First-principles data

tetragonal Hf2CoIn (P4/mmm, tetragonal), spins alternating (001) planes by HSE06 (remark: doubtful: it includes the strain energy of another functional's geometry) => energy relative to the ferromagnetic start 8.02 meV per Co atom